{"formula": "dicalcium silicate (Ca2SiO4)", "sg": "P63mc", "xc": "DFT-r2SCAN", "energy per atom referenced to the Pnma structure [meV/atom]": 237.5}
{"formula": "Ni2In-type calcium hydride", "sg": "P63/mmc", "xc": "PW91", "remark": "doubtful: it includes the strain energy of another functional's geometry", "energy per atom referenced to the Pnma structure [meV/atom]": 57.10}
{"formula": "mercuric oxide (HgO)", "sg": "Imm2", "xc": "DFT (LDA)", "remark": "doubtful: it includes the strain energy of another functional's geometry", "energy per atom referenced to the Pnma structure [meV/atom]": 118.4}
{"formula": "rock-salt SnSe", "sg": "Fm-3m", "xc": "DFT (LDA)", "remark": "doubtful", "energy per atom referenced to the Pnma structure [meV/atom]": -6.40, "polycrystalline shear modulus in the Voigt-Reuss-Hill approximation [GPa]": 36.13, "modulus of elasticity (Hill average) [GPa]": 90.20, "polycrystalline Poisson's ratio ν (Hill average)": 0.248, "aggregate compressional wave velocity VP [km s⁻¹]": 4.105, "aggregate shear-wave velocity VS [km s⁻¹]": 2.376, "measured": "SnSe (Pnma): longitudinal speed of sound 2730 m/s (ultrasonic pulse echo), transverse speed of sound 1250 m/s (ultrasonic pulse echo); SnSe (α, Pnma): shear modulus 16 GPa, Young's modulus 39 GPa, Poisson's ratio 0.22"}
{"formula": "cubic perovskite strontium hafnate", "xc": "PET-MAD-S 1.6+D3(BJ) (machine-learned potential)", "energy per atom referenced to the Pnma structure [meV/atom]": 44.83}
{"formula": "anatase titanium dioxide", "xc": "PBE+U", "remark": "doubtful: it includes the strain energy of another functional's geometry", "energy per atom referenced to the Pnma structure [meV/atom]": -86.40}
{"formula": "YAH (yttrium orthoaluminate)", "xc": "DFT-r2SCAN", "energy per atom referenced to the Pnma structure [meV/atom]": 113.1}
{"formula": "nickel monosilicide (NiSi)", "sg": "Pmmn", "xc": "LAK", "remark": "doubtful: it includes the strain energy of another functional's geometry", "energy per atom referenced to the Pnma structure [meV/atom]": 23.29}